Simulation summary

At the r2SCAN+D3(BJ) level, TeSe3O8 (space group Ama2) (-2% uniaxial strain along [010]) shows a lowest q = 0 optical phonon frequency ν_opt (minus sign if imaginary) of 33.52 cm^-1.
At the r2SCAN level, Y3ScAl4Ge4 (space group Cm) shows an average nearest-neighbor distance around Sc (CN = 9) of 3.004 Å and an average nearest-neighbor distance around Y (CN = 9) of 3.058 Å.
At the r2SCAN level, W2ZnO4 (space group Fd-3m) (-1.5% biaxial strain in the (111) plane) shows an a of 8.519 Å, a density ρ of 10.69 g/cc, a mean nearest-neighbour (NN) spacing of 1.935 Å, a smallest first-neighbour distance of tungsten of 2.114 Å, a longest W–X distance (X = first-shell neighbor) of 2.122 Å and a perpendicular strain ε_⊥ along the (111) normal of 2.786 %.
At the SCAN+rVV10 level, BeSnSb2 (space group I-42d) (remark: doubtful: the gap is so narrow that the bands may be crossed or inverted) shows a calculated band gap E_g of 0.09 eV.